DFT results

Sr3P2F [C2/c], strontium 3d5/2 core state
functional: HSE
binding energy with respect to the top of the valence band: 131.74 eV